| Formula | Case | Theory | Remark | Valence band maximum relative to the vacuum above (at 0.22 of the way from Γ to M) [eV] | Share of the valence band maximum on layer 1 from the bottom [%] | Share of the valence band maximum on layer 2 from the bottom [%] | Conduction band minimum relative to the vacuum above (at M) [eV] | Share of the conduction band minimum on layer 1 from the bottom [%] | Share of the conduction band minimum on layer 2 from the bottom [%] |
|---|---|---|---|---|---|---|---|---|---|
| a parallel bilayer of CdI2-type ZnI2 in AbC BcA stacking | sites lettered from the bottom, anions in capitals | r2SCAN+rVV10 | not checked against measurements | -6.341 | 50 | 50 | -4.132 | 50 | 50 |